Relaxed structures from a DFT study of Re at the coincidence interface of W(001) with TiN(001)

They can include metastable forms and reference structures, such as a clean host or a free molecule. Learned potentials proposed many of the starting structures, and made any amorphous part.

A periodic cell (N36ReTi36W70), relaxed in r2SCAN with the first 26 atoms held:
143
Lattice="6.3378 6.3378 0 -6.3378 6.3378 0 -0.3245 -0.1591 23.2528" pbc="T T T"
N -2.118 2.062 18.87
N -2.119 6.201 18.91
Ti 0.068 2.067 19.05
Ti -2.116 4.141 18.964
Ti 2.026 4.206 18.97
Ti -4.272 6.193 19.004
Ti 0.036 6.19 19.003
Ti 2.041 8.398 19.037
Ti 0.068 10.536 18.996
N -4.201 4.13 19.093
N -0.037 4.132 19.072
Ti 4.22 6.175 19.131
N -6.37 6.317 19.1
N 2.133 6.314 19.102
N -4.193 8.297 19.132
N -0.04 8.288 19.119
Ti -2.117 8.389 19.137
N -2.12 10.441 19.359
W -0.519 0.673 21.23
W -3.765 3.986 21.232
W -0.496 3.985 21.228
W 2.596 7.008 21.234
W -3.68 7.329 21.275
W -0.574 7.338 21.261
W 2.849 3.907 21.353
W -0.785 10.265 21.368
W -0.216 0.972 1.13
W -3.38 4.133 1.12
W -0.231 4.132 1.122
W -3.398 7.284 1.143
W -0.21 7.286 1.137
W 2.944 7.312 1.133
W 2.935 4.136 1.154
W -0.207 10.474 1.156
W 1.359 2.544 2.705
W -1.805 2.551 2.683
W -4.97 5.715 2.709
W -1.805 5.709 2.686
W 1.363 5.717 2.703
W 4.533 5.724 2.724
W -1.804 8.881 2.74
W 1.371 8.884 2.708
W -0.219 0.961 4.288
W -3.388 4.129 4.285
W -0.217 4.131 4.294
W 2.951 4.13 4.295
W -3.39 7.296 4.303
W -0.217 7.3 4.29
W 2.949 7.302 4.297
W -0.219 10.468 4.296
W -1.799 2.543 5.856
W 1.371 2.543 5.867
W -4.975 5.714 5.886
W -1.799 5.714 5.852
W 1.372 5.715 5.871
W 4.533 5.713 5.897
W -1.807 8.883 5.904
W 1.363 8.881 5.886
W -0.219 0.954 7.439
W -3.382 4.13 7.438
W 2.956 4.134 7.443
W -0.215 7.296 7.444
W -0.226 10.464 7.443
W -0.194 4.123 7.46
W -3.4 7.302 7.472
W 2.948 7.3 7.472
Re 1.36 2.545 9.031
W -1.766 2.564 9
W -1.78 5.694 8.995
W -4.986 5.689 9.072
W 1.355 5.696 9.066
W 4.529 5.72 9.097
W -1.815 8.865 9.093
W 1.356 8.9 9.077
W -0.228 1.179 10.536
W -3.07 4.123 10.544
W 2.816 4.085 10.527
W -0.221 10.466 10.535
W -3.443 7.15 10.568
W -0.274 7.098 10.553
W 2.92 7.424 10.566
N -0.04 1.974 12.549
N -2.187 4.133 12.522
Ti -0.03 4.134 12.579
N 2.14 4.128 12.591
N -0.046 6.296 12.561
Ti -2.099 2.062 12.669
Ti -2.102 6.208 12.678
Ti 2.028 6.18 12.691
N -4.193 6.316 12.677
N 2.143 8.294 12.677
Ti -4.303 8.418 12.696
N -0.023 10.474 12.693
Ti -4.315 4.142 12.793
Ti -6.321 6.181 12.794
N 4.228 6.216 12.821
N -2.099 8.398 12.847
Ti 0.025 8.427 12.793
Ti -2.075 10.476 12.808
Ti -0.015 2.016 14.731
Ti -2.135 4.132 14.714
N -0.015 4.134 14.687
Ti -0.017 6.251 14.743
N -2.115 2.034 14.779
N -4.232 4.135 14.819
Ti 2.107 4.133 14.798
N -2.116 6.234 14.787
N 2.092 6.238 14.818
N -6.348 6.257 14.848
Ti -4.195 6.283 14.794
Ti 4.183 6.288 14.789
Ti -2.151 8.324 14.799
Ti 2.143 8.325 14.782
N -4.245 8.368 14.825
N -0.008 8.354 14.852
N -2.127 10.473 14.879
Ti -0.019 10.473 14.862
N 0.005 2.029 16.907
Ti -4.216 4.12 16.904
N -2.116 4.134 16.873
Ti -0.024 4.121 16.869
N 2.102 4.133 16.915
N -0.005 6.243 16.896
N -4.232 6.252 16.915
N 2.096 8.358 16.924
Ti -2.11 1.987 16.961
N 4.22 6.229 16.97
Ti -6.374 6.283 16.96
Ti -2.114 6.293 16.952
Ti 2.129 6.27 16.964
Ti -0.043 8.345 16.978
Ti -4.205 8.361 16.988
N -2.12 8.377 16.985
Ti -2.125 10.462 17.019
N -0.01 10.471 16.951
W -2.13 2.383 22.722
W 1.028 5.55 22.75
W -2.128 5.563 22.725
W 1.02 2.392 22.765
W -5.287 5.55 22.754
W 4.204 5.588 22.841
W 1.056 8.733 22.767
W -2.131 8.702 22.904
